ωB97M(2)//PBE0-D3(BJ) predicts that the gas-phase reaction Zr(NH2)2(NMe2)2 → Zr(NH2)(NMe2)2 + NH2 (remark: not checked against measurements) has a BDE at 298 K of 415.4 kJ/mol.